Computed values

HSE06 on r²SCAN+rVV10 geometries gives zinc blende AlN with Be on 8.33% of the cation sites and Hf on 8.33% of the cation sites (stress-free, one quasi-random Al40Be4Hf4N48 cell) (remark: not checked against measurements) an energy relative to the wurtzite phase of 48.9 meV per formula unit.